Within harmonic transition-state theory on rev-vdW-DF2, the reaction Al(CH₃)₃* + NiCl₂* → Al(CH₃)₃Cl* + NiCl* on the Al-terminated Ni₂Al₃(101̄1) surface (remark: this method missed its lab check on barriers; further bonds break past the saddle) is found to have a log10 of the forward rate constant in site⁻¹ s⁻¹ at 200 °C and unit coverages of 4.8, a log10 of the forward rate constant in site⁻¹ s⁻¹ at 300 °C and unit coverages of 6.1, a log10 of the forward rate constant in site⁻¹ s⁻¹ at 400 °C and unit coverages of 6.9 and a common logarithm of the rate constant of the back reaction in s⁻¹ per site, at 300 °C and unit coverages of 6.8.
Within harmonic transition-state theory on RPBE//rev-vdW-DF2, the surface reaction CH₂NH₂* → CHNH₂* + H* on aluminum-terminated D023-ZrAl₃(110) is found to have a log10 of the rate constant of the forward reaction in s⁻¹ at 200 °C of -2.8, a log10 of the rate constant of the forward reaction in s⁻¹ at 300 °C of -0.1, a log10 of the rate constant of the forward reaction in s⁻¹ at 400 °C of 1.9 and a common logarithm of the rate constant of the back reaction in s⁻¹ per site, at 300 °C and unit coverages of 8.0.
Within harmonic transition-state theory on r2SCAN+rVV10//rev-vdW-DF2, the NiSi₂(111) surface reaction SiH₂I₂* → SiH₂I* + I* (Si-terminated slab, 15.6 at./nm² of preadsorbed Si) (cell cross-section 1.15 nm^2) (remark: the same calculation in rev-vdW-DF2 missed its lab check on clean surfaces' barriers) is found to have a log10 of the rate constant of the forward reaction in s⁻¹ at 200 °C of 8.2, a log10 of the rate constant of the forward reaction in s⁻¹ at 300 °C of 9.0, a log10 of the rate constant of the forward reaction in s⁻¹ at 400 °C of 9.5 and a log10 γ at 300 °C, γ = reaction probability per gas-surface collision of -3.7.
SiHCl₃* → SiCl₃* + H* on Cl-precovered, Si-terminated NbSi₂(101̄2) (9.1 Cl/nm²) (cell cross-section 1.53 nm^2) was studied in harmonic transition-state theory on r2SCAN+rVV10//rev-vdW-DF2 (remark: the same calculation in rev-vdW-DF2 missed its lab check on clean surfaces' barriers; the surface itself rearranges; the layer rearranges into a lower form than its reference; an adsorbed state may be short-lived; the layer has a lower arrangement that the search missed; counts from the reactant's rearranged layer; the top may be too high, as its layer is in a higher form than the reactant's; the search may have missed a lower arrangement of the layer; may include a further rebuilding of the surface; may be too fast, as any rise to the separated fragments isn't counted), where its log10 of the rate constant of the forward reaction in s⁻¹ at 200 °C equals -7.0, its log10 of the rate constant of the forward reaction in s⁻¹ at 300 °C equals -3.6 and its log10 of the rate constant of the forward reaction in s⁻¹ at 400 °C equals -1.2.
Within harmonic transition-state theory on rev-vdW-DF2, MoO₂Br₂(a) + H(a) → MoO₂Br(a) + HBr(a) on Mo₅Si₃(110) (Si-terminated) (remark: this method missed its lab check on barriers; a much lower path may exist) is found to have a log10 of the forward rate constant in site⁻¹ s⁻¹ at 200 °C and unit coverages of -7.7, a log10 of the forward rate constant in site⁻¹ s⁻¹ at 300 °C and unit coverages of -3.8, a log10 of the forward rate constant in site⁻¹ s⁻¹ at 400 °C and unit coverages of -1.0 and a common logarithm of the rate constant of the back reaction in s⁻¹ per site, at 300 °C and unit coverages of 5.2.
Within harmonic transition-state theory on r2SCAN+rVV10//rev-vdW-DF2, the surface reaction RuH₂(PF₃)₄* → RuH(PF₃)₄* + H* on aluminum-terminated RuAl(100) precovered with 2.5 CH₃/nm² (cell cross-section 1.61 nm^2) (remark: the same calculation in rev-vdW-DF2 missed its lab check on clean surfaces' barriers; an adsorbed state may be short-lived; only an estimate, as no saddle converged; may be too fast, as any rise to the separated fragments isn't counted) is found to have a log10 of the rate constant of the forward reaction in s⁻¹ at 200 °C of 9.4, a log10 of the rate constant of the forward reaction in s⁻¹ at 300 °C of 9.9 and a log10 of the rate constant of the forward reaction in s⁻¹ at 400 °C of 10.3.
HCl* dissociation into Cl* and H* on N-precovered, Si-terminated tetragonal WSi₂(112) (7.2 N/nm²) (cell cross-section 1.24 nm^2) was studied in harmonic transition-state theory on r2SCAN+rVV10//rev-vdW-DF2 (remark: the same calculation in rev-vdW-DF2 missed its lab check on clean surfaces' barriers; the surface itself rearranges; an adsorbed state may be short-lived; the saddle has no imaginary mode on a rigid slab), where its log10 of the rate constant of the forward reaction in s⁻¹ at 200 °C equals 10.0, its log10 of the rate constant of the forward reaction in s⁻¹ at 300 °C equals 10.3 and its log10 of the rate constant of the forward reaction in s⁻¹ at 400 °C equals 10.5.
the step AlCl₂F* → AlCl₂* + F* on F-precovered IrAl(110) (Al/Ir termination, 11.7 F nm⁻²) (cell cross-section 1.02 nm^2) was studied in harmonic transition-state theory on r2SCAN+rVV10//rev-vdW-DF2 (remark: the same calculation in rev-vdW-DF2 missed its lab check on clean surfaces' barriers; the surface itself rearranges; an adsorbed state may be short-lived; the layer has a lower arrangement that the search missed; the layer rearranges into a higher form than its reference, and a lower one may exist; may include a further rebuilding of the surface; only an estimate, as no saddle converged; may be too fast, as any rise to the separated fragments isn't counted), where its log10 of the rate constant of the forward reaction in s⁻¹ at 200 °C equals -4.0, its log10 of the rate constant of the forward reaction in s⁻¹ at 300 °C equals -1.0 and its log10 of the rate constant of the forward reaction in s⁻¹ at 400 °C equals 1.2.
Within harmonic transition-state theory on optB88-vdW//rev-vdW-DF2, the reaction Mo(PhEt)2* → Mo(PhEt)* + PhEt* on Mo(110) precovered with 9.1 H per nm² (1.75 nm² cell, PhEt: ethylbenzene) (remark: the same calculation in rev-vdW-DF2 missed its lab check on clean surfaces' barriers; the path may rise further; only an estimate, as no saddle converged; may be too fast, as any rise to the separated fragments isn't counted) is found to have a log10 of the rate constant of the forward reaction in s⁻¹ at 200 °C of -0.4 and a log10 of the rate constant of the forward reaction in s⁻¹ at 300 °C of 1.9.
Within harmonic transition-state theory on rev-vdW-DF2, Si₂Cl₆* → SiCl₂SiCl₃* + Cl* on tetragonal MoSi₂(112), Si-terminated, 1.8 C₆H₆ nm⁻² precoverage (cell cross-section 1.65 nm^2) (remark: this method missed its lab check on clean surfaces' barriers; may be too fast, as any rise to the separated fragments isn't counted) is found to have a log10 of the rate constant of the forward reaction in s⁻¹ at 200 °C of 5.7, a log10 of the rate constant of the forward reaction in s⁻¹ at 300 °C of 6.8, a log10 of the rate constant of the forward reaction in s⁻¹ at 400 °C of 7.6 and a log10(sr) at 300 °C, with sr the reactive sticking coefficient without blocking by the layer of -4.1.
CH₃OH* → CH₂OH* + H* on Ir(211) precovered with 1.6 hfac nm⁻² (1.82 nm² cell, hfac: hexafluoroacetylacetonate) was studied in harmonic transition-state theory on rev-vdW-DF2 (remark: this method missed its lab check on clean surfaces' barriers), where its log10 of the rate constant of the forward reaction in s⁻¹ at 200 °C equals 7.6, its log10 of the rate constant of the forward reaction in s⁻¹ at 300 °C equals 8.5, its log10 of the rate constant of the forward reaction in s⁻¹ at 400 °C equals 9.1 and its common logarithm of the rate constant of the back reaction in s⁻¹ per site, at 300 °C and unit coverages equals 3.4.
Within harmonic transition-state theory on r2SCAN+rVV10//rev-vdW-DF2, the reaction Hf(NH3)Cp2Cl* → Hf(NH2)Cp2Cl* + H* on Hf/N-terminated HfN(100) (remark: the same calculation in rev-vdW-DF2 missed its lab check on barriers) is found to have a log10 of the rate constant of the forward reaction in s⁻¹ at 200 °C of 4.8, a log10 of the rate constant of the forward reaction in s⁻¹ at 300 °C of 6.3, a log10 of the rate constant of the forward reaction in s⁻¹ at 400 °C of 7.3 and a common logarithm of the rate constant of the back reaction in s⁻¹ per site, at 300 °C and unit coverages of -19.0.
Within harmonic transition-state theory on optB88-vdW//rev-vdW-DF2, the reaction SiHCl3* → SiHCl2* + Cl* on Si-terminated MnP-type RhSi(011) (axes b < a < c) precovered with 3.8 PF3 per nm² (cell cross-section 1.58 nm^2) (remark: the same calculation in rev-vdW-DF2 missed its lab check on clean surfaces' barriers; may be too fast, as any rise to the separated fragments isn't counted) is found to have a log10 of the rate constant of the forward reaction in s⁻¹ at 200 °C of -2.3, a log10 of the rate constant of the forward reaction in s⁻¹ at 300 °C of 0.2, a log10 of the rate constant of the forward reaction in s⁻¹ at 400 °C of 1.9 and a log10(sr) at 300 °C, with sr the reactive sticking coefficient without blocking by the layer of -11.3.
the reaction Co(Me-amd)2* → Co(CH3NC(CH2)NCH3)(Me-amd)* + H* on Si-terminated CoSi2(111) precovered with 6.1 Co per nm² (1.49 nm² cell, Me-amd: N,N'-dimethylacetamidinate) was studied in harmonic transition-state theory on r2SCAN+rVV10//rev-vdW-DF2 (remark: the same calculation in rev-vdW-DF2 missed its lab check on clean surfaces' barriers; may include the slab's own magnetism; the program warned about an electronic state; may be too fast, as any rise to the separated fragments isn't counted; may be bound too weakly, as this method favours another spin), where its log10 of the rate constant of the forward reaction in s⁻¹ at 200 °C equals 5.1, its log10 of the rate constant of the forward reaction in s⁻¹ at 300 °C equals 6.3, its log10 of the rate constant of the forward reaction in s⁻¹ at 400 °C equals 7.2 and its log10 γ at 300 °C, γ = reaction probability per gas-surface collision equals 0.0.
Within harmonic transition-state theory on r2SCAN+rVV10//rev-vdW-DF2, SiH₂Cl₂* → SiHCl₂* + H* on Cl-precovered, Si-terminated TaSi₂(101̄2) (9.2 Cl/nm²) (cell cross-section 1.53 nm^2) (remark: the same calculation in rev-vdW-DF2 missed its lab check on clean surfaces' barriers; the surface itself rearranges; the layer rearranges into a lower form than its reference; it may split as it lands; the layer has a lower arrangement that the search missed; the barrier may be too high, as the path starts above the reactants' lowest state; counts from the reactant's rearranged layer; the top may be too high, as its layer is in a higher form than the reactant's; may include a further rebuilding of the surface; the layer is metastable) is found to have a log10 of the rate constant of the forward reaction in s⁻¹ at 200 °C of -13.8, a log10 of the rate constant of the forward reaction in s⁻¹ at 300 °C of -9.3 and a log10 of the rate constant of the forward reaction in s⁻¹ at 400 °C of -6.2.
cyclo[C(CH₃)(SiCl₂)CHCHCHCH]* → (MeCp)* + SiCl₂* on the Si-terminated HfSi(210) surface (axes b < c < a) was studied in harmonic transition-state theory on optB88-vdW//rev-vdW-DF2 (remark: the same calculation in rev-vdW-DF2 missed its lab check on barriers), where its log10 of the rate constant of the forward reaction in s⁻¹ at 200 °C equals 10.9, its log10 of the rate constant of the forward reaction in s⁻¹ at 300 °C equals 11.6, its log10 of the rate constant of the forward reaction in s⁻¹ at 400 °C equals 12.0 and its common logarithm of the rate constant of the back reaction in s⁻¹ per site, at 300 °C and unit coverages equals 4.9.
the reaction Rh(MeCp)(chd)* → Rh(MeCp)* + chd* on Rh(211) precovered with 1.7 (MeCp) per nm² (1.78 nm² cell, chd: 1,3-cyclohexadiene) was studied in harmonic transition-state theory on RPBE//rev-vdW-DF2 (remark: an adsorbed state may be short-lived; the layer has a lower arrangement that the search missed; DFT didn't follow the whole path; may be too fast, as any rise to the separated fragments isn't counted; the reactant is unbound in this method, so this means little), where its log10 of the rate constant of the forward reaction in s⁻¹ at 200 °C equals -10.6, its log10 of the rate constant of the forward reaction in s⁻¹ at 300 °C equals -6.5 and its log10 of the rate constant of the forward reaction in s⁻¹ at 400 °C equals -3.7.
Within harmonic transition-state theory on RPBE//rev-vdW-DF2, the reaction NH3* → NH2* + H* on Al/Cu-terminated θ-CuAl2(101) is found to have a log10 of the rate constant of the forward reaction in s⁻¹ at 200 °C of 3.8, a log10 of the rate constant of the forward reaction in s⁻¹ at 300 °C of 5.3, a log10 of the rate constant of the forward reaction in s⁻¹ at 400 °C of 6.5, a common logarithm of the rate constant of the back reaction in s⁻¹ per site, at 300 °C and unit coverages of 2.8 and a log10 γ at 300 °C, γ = reaction probability per gas-surface collision of -6.5.
the reaction NiCp2* → Ni(cyclo[CCHCHCHCH])(Cp)* + H* on Ni/Si-terminated NiSi(010) (axes b < a < c) was studied in harmonic transition-state theory on optB88-vdW//rev-vdW-DF2 (remark: the same calculation in rev-vdW-DF2 missed its lab check on barriers), where its log10 of the rate constant of the forward reaction in s⁻¹ at 200 °C equals 5.3, its log10 of the rate constant of the forward reaction in s⁻¹ at 300 °C equals 6.7, its log10 of the rate constant of the forward reaction in s⁻¹ at 400 °C equals 7.7 and its log10 γ at 300 °C, γ = reaction probability per gas-surface collision equals 0.0.
the reaction Al(CH3)I* → Al(CH3)* + I* on Cu(111) was studied in harmonic transition-state theory on r2SCAN+rVV10//rev-vdW-DF2 (remark: the same calculation in rev-vdW-DF2 missed its lab check on barriers; a bond is so stretched that an adsorbate may be little more than its pieces), where its log10 of the rate constant of the forward reaction in s⁻¹ at 200 °C equals 11.5, its log10 of the rate constant of the forward reaction in s⁻¹ at 300 °C equals 11.7 and its log10 of the rate constant of the forward reaction in s⁻¹ at 400 °C equals 11.8.
the reaction Si2H6* → SiH3SiH2* + H* on Co/Si-terminated CoSi(100) precovered with 3.4 CH2CHCH2 per nm² (1.17 nm² cell) was studied in harmonic transition-state theory on optB88-vdW//rev-vdW-DF2 (remark: the same calculation in rev-vdW-DF2 missed its lab check on clean surfaces' barriers; the layer rearranges into a higher form than its reference, and a lower one may exist; an adsorbed state may be short-lived; it may split as it lands), where its log10 of the rate constant of the forward reaction in s⁻¹ at 200 °C equals 12.4, its log10 of the rate constant of the forward reaction in s⁻¹ at 300 °C equals 12.6 and its log10 of the rate constant of the forward reaction in s⁻¹ at 400 °C equals 12.7.
Within harmonic transition-state theory on rev-vdW-DF2, the reaction Ni(EtCp)2* + H* → Ni(EtCp)* + EtCpH* on Al-terminated NiAl(100) (EtCpH: 1-ethylcyclopentadiene) (remark: this method missed its lab check on barriers; the path may rise further; only an estimate, as no saddle converged) is found to have a log10 of the forward rate constant in site⁻¹ s⁻¹ at 200 °C and unit coverages of 1.1, a log10 of the forward rate constant in site⁻¹ s⁻¹ at 300 °C and unit coverages of 3.3, a log10 of the forward rate constant in site⁻¹ s⁻¹ at 400 °C and unit coverages of 4.9 and a common logarithm of the rate constant of the back reaction in s⁻¹ per site, at 300 °C and unit coverages of -24.4.
Within harmonic transition-state theory on r2SCAN+rVV10//rev-vdW-DF2, H loss from adsorbed CH₃OH to give CH₃O* and H* on Ru(101̄5) after preadsorption of 1.8 C5H5 per nm² (cell cross-section 1.69 nm^2) (remark: the same calculation in rev-vdW-DF2 missed its lab check on clean surfaces' barriers) is found to have a log10 of the rate constant of the forward reaction in s⁻¹ at 200 °C of 8.3, a log10 of the rate constant of the forward reaction in s⁻¹ at 300 °C of 9.1, a log10 of the rate constant of the forward reaction in s⁻¹ at 400 °C of 9.7 and a common logarithm of the rate constant of the back reaction in s⁻¹ per site, at 300 °C and unit coverages of -0.6.
acac elimination, SiCl₃OC(CH₃)(CHC(CH₃)(O))* → acac* + SiCl₃*, on Sc/Si-terminated ScSi(010) (c < a < b axis convention) (acac: acetylacetonate) was studied in harmonic transition-state theory on optB88-vdW//rev-vdW-DF2 (remark: the same calculation in rev-vdW-DF2 missed its lab check on barriers; a lower, chelated state may have been missed; the path may rise further; it probably has a faster way to split; only an estimate, as no saddle converged), where its log10 of the rate constant of the forward reaction in s⁻¹ at 200 °C equals 11.5, its log10 of the rate constant of the forward reaction in s⁻¹ at 300 °C equals 11.7 and its log10 of the rate constant of the forward reaction in s⁻¹ at 400 °C equals 11.7.